Computed values

GaPt₂Ti (No. 59), Al incorporated on the Ga sublattice, site fraction 1/8 / r²SCAN / unit-cell edge length a 4.617 Å / b 5.519 Å / c lattice constant 4.713 Å / average distance from the impurity site to the 12 nearest atoms 2.764 Å / volumetric strain based on volume per atom -0.013 %
Al₃MgBa (No. 119), In incorporated on the Mg sublattice, site fraction 1/9 / r²SCAN / unit-cell edge length a 4.628 Å / c lattice constant 11.75 Å / average distance from the impurity site to the 4 nearest atoms 2.801 Å / volumetric strain based on volume per atom -0.168 %